Calculated properties

Crystal; System; Method; Remark; Spread (standard deviation) across sites of the defect formation energy for the Fermi level at the valence-band top, charge state +2 [eV]
self-trapped holes (a peroxide at charge +2) in amorphous Ga-Zn oxide (Ga:Zn = 1:5); E_F at E_CBM, compared with the undefected film; r2SCAN; "a learned potential made the glass; not checked against measurements, and a related check on crystals missed"; 0.37